Simulation summary

Ba6CdSn3Nb2O18 (No. 107); HSE06; valence-band Nv*K* at the HSE06 level 5.3; valence-band DOS effective mass md* from HSE06 2.18 m0; HSE06 hole effective mass along the lightest direction 0.48 m0; smallest HSE06-calculated vertical energy distance from the hole band to the next band near the VB edge 0.50 eV; assured valence-band Fermi surface complexity factor Nv*K* from HSE06 5.3; assured DOS mass md* for holes from HSE06 2.18 m0
NaCaIBr2 (No. 63), carriers: both; a calculation of masses (PBEsol's bands fitted to HSE06's, with spin-orbit coupling only for holes); valence-band Nv*K* at the HSE06 level 3.5; assured valence-band Fermi surface complexity factor Nv*K* from HSE06 2.5; smallest HSE06-calculated vertical energy distance from the hole band to the next band near the VB edge 0.00 eV